Simulation summary

r2SCAN+D3(BJ)-ATM run on Au2InSn3 in P-6m2, Al_Sn (site 4 of 4), 1 in every 18 substituted (remark: doubtful) finished: density of states within about 0.4 eV of the Fermi level = 0.432 states/eV per atom
GGA-PBEsol run on Ti5Rh3 in P63/mcm finished: density of states within about 0.4 eV of the Fermi level = 1.165 states/eV per atom
r2SCAN+D3(BJ) run on Ta15Ru in Pm-3m, neutral V_Ta (site 1 of 4), supercell of 32 atoms finished: density of states within about 0.4 eV of the Fermi level = 1.030 states/eV per atom
r2SCAN+SOC run on Ca3InNSb2 in Immm, Ge_Sb, 1 in every 10 substituted finished: density of states within about 0.4 eV of the Fermi level = 0.247 states/eV per atom